Simulation summary

acac* + CH3OH* → Hacac* + CH3O* on Mo(321), Hacac: acetylacetone (enol), acac: acetylacetonate by rev-vdW-DF2 → O-H bond length in the transition state (breaking bond) 1.20 Å, r(O···H) of the newly forming bond in the transition structure 1.28 Å, magnitude of the imaginary frequency at the transition state in the rigid-slab approximation 1007 cm⁻¹, q_Bader(ads) at the TS -1.80 e, zero-point vibrational energy correction to the forward reaction barrier -0.09 eV